[r²SCAN] θ-Al2O3 (space group C2/m), interstitial Ni, in the lowest form on its migration path (remark: not checked against measurements): lowest principal value of the elastic dipole (positive if it expands the crystal) (charge 0) = 9.5 eV, middle principal value of the elastic dipole (positive if it expands the crystal) (charge 0) = 17.0 eV, highest principal value of the elastic dipole (positive if it expands the crystal) (charge 0) = 19.4 eV
[DD-r²SCAN] polar orthorhombic HfO₂ (space group Pca2₁, no. 29), Al-on-Hf substitution neighboring a Ti-on-Hf substitution, lowest-energy configuration for each charge state (remark: the pair may not be bound; the supercell may bias an open shell's anisotropy; not checked against measurements): lowest principal value of the elastic dipole (positive if it expands the crystal) (charge -2, Fermi level at the valence band top) = -7.3 eV, middle principal value of the elastic dipole (positive if it expands the crystal) (charge -2, Fermi level at the valence band top) = -1.4 eV, highest principal value of the elastic dipole (positive if it expands the crystal) (charge -2, Fermi level at the valence band top) = 6.7 eV
[DD-r²SCAN] β-Si₃N₄, Mg-on-Si substitution neighboring a H interstitial defect, lowest-energy configuration for each charge state (remark: the supercell may bias an open shell's anisotropy; not checked against measurements): lowest principal value of the elastic dipole (positive if it expands the crystal) (charge 0) = 13.3 eV, middle principal value of the elastic dipole (positive if it expands the crystal) (charge 0) = 16.2 eV, highest principal value of the elastic dipole (positive if it expands the crystal) (charge 0) = 23.9 eV
[DD-r²SCAN] β-Ga₂O₃, Ti-on-Ga substitution neighboring a vacancy on the Ga sublattice, lowest-energy configuration for each charge state (remark: the spin is unsure; the supercell may bias an open shell's anisotropy; not checked against measurements): lowest principal value of the elastic dipole (positive if it expands the crystal) (charge +1, Fermi level at the valence band top) = -7.2 eV, middle principal value of the elastic dipole (positive if it expands the crystal) (charge +1, Fermi level at the valence band top) = 1.8 eV, highest principal value of the elastic dipole (positive if it expands the crystal) (charge +1, Fermi level at the valence band top) = 5.5 eV
[GGA-PBEsol] zinc-blende ZnS (space group F-43m), Si on Zn's site next to a vacancy of Zn, in the lowest form on its migration path (remark: not checked against measurements): lowest principal value of the elastic dipole (positive if it expands the crystal) (charge 0) = -5.7 eV, middle principal value of the elastic dipole (positive if it expands the crystal) (charge 0) = -5.6 eV, highest principal value of the elastic dipole (positive if it expands the crystal) (charge 0) = -4.0 eV
[DD-r²SCAN] wurtzite AlN (space group P63mc), S on N's site next to a vacancy of Al, in its lowest form at each charge (remark: not checked against measurements): lowest principal value of the elastic dipole (positive if it expands the crystal) (charge 0) = 10.8 eV, middle principal value of the elastic dipole (positive if it expands the crystal) (charge 0) = 15.2 eV, highest principal value of the elastic dipole (positive if it expands the crystal) (charge 0) = 18.0 eV
[DD-r²SCAN] GaN, Mg-on-Ga substitution neighboring a Mn-on-Ga substitution, lowest-energy configuration for each charge state (remark: not checked against measurements): lowest principal value of the elastic dipole (positive if it expands the crystal) (charge +1, Fermi level at the valence band top) = -1.0 eV, middle principal value of the elastic dipole (positive if it expands the crystal) (charge +1, Fermi level at the valence band top) = 3.5 eV, highest principal value of the elastic dipole (positive if it expands the crystal) (charge +1, Fermi level at the valence band top) = 3.7 eV
[r²SCAN] rhombohedral perovskite LaAlO₃, Cr-on-Al substitution, lowest-energy configuration for each charge state (remark: rough, as the host's stress is far from linear; the supercell may bias an open shell's anisotropy; not checked against measurements): lowest principal value of the elastic dipole (positive if it expands the crystal) (charge +1, Fermi level at the valence band top) = 1.3 eV, middle principal value of the elastic dipole (positive if it expands the crystal) (charge +1, Fermi level at the valence band top) = 2.5 eV, highest principal value of the elastic dipole (positive if it expands the crystal) (charge +1, Fermi level at the valence band top) = 4.0 eV
[DD-r²SCAN] Si, Bi at a substitutional site neighboring S at a substitutional site, lowest-energy configuration for each charge state: lowest principal value of the elastic dipole (positive if it expands the crystal) (charge +1, Fermi level at the valence band top) = 4.0 eV, middle principal value of the elastic dipole (positive if it expands the crystal) (charge +1, Fermi level at the valence band top) = 4.0 eV, highest principal value of the elastic dipole (positive if it expands the crystal) (charge +1, Fermi level at the valence band top) = 16.9 eV
[DD-r²SCAN] cubic Sc₂O₃, Zr-on-Sc substitution neighboring a vacancy on the Sc sublattice, lowest-energy configuration for each charge state (remark: not checked against measurements): lowest principal value of the elastic dipole (positive if it expands the crystal) (charge -2, Fermi level at the valence band top) = 7.2 eV, middle principal value of the elastic dipole (positive if it expands the crystal) (charge -2, Fermi level at the valence band top) = 8.5 eV, highest principal value of the elastic dipole (positive if it expands the crystal) (charge -2, Fermi level at the valence band top) = 16.5 eV
[DD-r²SCAN] hexagonal GeO₂, Al-on-Ge substitution neighboring a vacancy on the O sublattice, lowest-energy configuration for each charge state (remark: the supercell may bias an open shell's anisotropy; not checked against measurements): lowest principal value of the elastic dipole (positive if it expands the crystal) (charge 0) = -3.1 eV, middle principal value of the elastic dipole (positive if it expands the crystal) (charge 0) = -0.6 eV, highest principal value of the elastic dipole (positive if it expands the crystal) (charge 0) = 4.6 eV
[r²SCAN] tetragonal ZrSiO₄ (space group I4₁/amd, no. 141), C-on-O substitution neighboring a vacancy on the O sublattice, most stable configuration on the diffusion path (remark: not checked against measurements): lowest principal value of the elastic dipole (positive if it expands the crystal) (charge -2, Fermi level at the valence band top) = 6.8 eV, middle principal value of the elastic dipole (positive if it expands the crystal) (charge -2, Fermi level at the valence band top) = 8.1 eV, highest principal value of the elastic dipole (positive if it expands the crystal) (charge -2, Fermi level at the valence band top) = 9.4 eV